First-principles data

## Be2F6KLi (#88)
r²SCAN, on the structure from r²SCAN+rVV10 results
electronic permittivity in r2SCAN: 1.78

## Al2O2(O2) (C2/m)
r²SCAN, on the structure from HSE06 results
electronic permittivity in r2SCAN: 2.90

## MgO6Si2Zn (#61)
r²SCAN, on the structure from r²SCAN+rVV10 results
electronic permittivity in r2SCAN: 2.91

## F2H12Mg7 (#8)
r²SCAN, on the structure from HSE06 results
electronic permittivity in r2SCAN: 2.35

## BeLiP (#129)
r²SCAN, on the structure from HSE06 results
electronic permittivity in r2SCAN: 7.51

## INaSnTe (#25)
r²SCAN, on the structure from r²SCAN+rVV10 results
electronic permittivity in r2SCAN: 16.04

## TiO(SeO3) (P21/c)
r²SCAN, on the structure from HSE06 results
electronic permittivity in r2SCAN: 4.19

## LuNaO2 (#166)
r²SCAN, on the structure from HSE06 results
electronic permittivity in r2SCAN: 3.42

## osarsite (AsOsS) (#14)
r²SCAN, on the structure from r²SCAN results
electronic permittivity in r2SCAN: 15.81